[GGA-PBEsol] TiGeSb, (100) thin film, thickness ≈ 7 Å, Lu substituted for the outermost Sb: average DOS within approximately ±0.2 eV of the Fermi level = 0.842 states/eV per atom, spin polarisation of the electronic states near the Fermi level = 14.17 %, largest local spin magnetic moment μ_spin = 0.329 μ_B
[GGA-PBE] rock-salt InP (Fm-3m), (001) surface, 16.4 Å film: average DOS within approximately ±0.2 eV of the Fermi level = 0.605 states/eV per atom
[rev-vdW-DF2] Hf3SSe2Te3 (Cm): average DOS within approximately ±0.2 eV of the Fermi level = 0.201 states/eV per atom
[optB88-vdW] ReSSe (P-3m1), two-dimensional structure, 3-layer stack: average DOS within approximately ±0.2 eV of the Fermi level = 0.704 states/eV per atom
[GGA-PBE] RuO2 (P42/mnm), (100) surface, 6.7 Å film: average DOS within approximately ±0.2 eV of the Fermi level = 0.736 states/eV per atom
[rVV10] GeGa2Te4 (R3m) (remark: doubtful): average DOS within approximately ±0.2 eV of the Fermi level = 0.300 states/eV per atom
[GGA-PBE] FeNiRbAs2 (1 0 0) surface (I-4m2), 7.6 Å slab (remark: doubtful): average DOS within approximately ±0.2 eV of the Fermi level = 0.586 states/eV per atom
[r2SCAN meta-GGA] AlRu2Ti (1 1 0) surface (P4/mmm), 6.4 Å slab: average DOS within approximately ±0.2 eV of the Fermi level = 0.798 states/eV per atom
[GGA-PBEsol] NiPdCo (P3m1): average DOS within approximately ±0.2 eV of the Fermi level = 1.196 states/eV per atom, mean magnitude of the group velocity on the Fermi surface = 3.081 10⁵ m/s, spin polarisation of the electronic states near the Fermi level = -71.08 %, polycrystalline shear modulus in the Voigt-Reuss-Hill approximation = 96.67 GPa, E_Hill = 252.5 GPa, single-crystal elastic constant C11 = 371.1 GPa
[DFT-LDA] TaC (P6_3mc) (remark: doubtful: the average over energy may be far from the value at the Fermi level itself, and can even change the other way): average DOS within approximately ±0.2 eV of the Fermi level = 0.370 states/eV per atom
[GGA-PBEsol] ordered In0.5Ga0.5Te (11-20) surface (R-3m), 8.5 Å slab: average DOS within approximately ±0.2 eV of the Fermi level = 0.368 states/eV per atom
[GGA-PBEsol] FeCo (11-20) surface (R-3m), 3.7 Å slab (remark: doubtful): average DOS within approximately ±0.2 eV of the Fermi level = 1.143 states/eV per atom, spin polarisation of the electronic states near the Fermi level = -67.72 %
[DFT-LDA] NbTiSi4 (Amm2): average DOS within approximately ±0.2 eV of the Fermi level = 0.418 states/eV per atom
[revPBE] AlNi, (110) thin film, thickness ≈ 12 Å, Sn substituted for the outermost Al: average DOS within approximately ±0.2 eV of the Fermi level = 0.501 states/eV per atom
[r2SCAN meta-GGA] C49-TiSi2 (0 0 1) surface, 3.5 Å slab: average DOS within approximately ±0.2 eV of the Fermi level = 0.622 states/eV per atom
[GGA-PBEsol] LiPt (P-6m2) (remark: doubtful): average DOS within approximately ±0.2 eV of the Fermi level = 0.310 states/eV per atom